Calculated properties

## Cu on Cu(111) by thermal ALD, Cu(P(CH3)3)Cp/HCHO, doses: 10 Pa for 2 s then 100 Pa for 10 s, with 5 s purges
a mean-field microkinetic model on r²SCAN+rVV10//rev-vdW-DF2 (worse than guessing on published processes) results
remark: this model missed its lab check; the precursor already loosens a ligand as it lands; the model has no sink for the precursor's carbon, so any that stays limits growth
ALD window lower temperature limit, 50–400 °C scan: 325 °C